{"formula": "YCrFeCoC", "sg": "Pmmm", "case": "(001) in-plane biaxial strain of -3%", "xc": "HISS", "mean density of states in a window of roughly ±0.2 eV centred on E_F [states/eV per atom]": 0.278, "spin polarization ratio near the Fermi energy [%]": -40.13, "maximum site-projected spin moment [Bohr magnetons]": 2.747}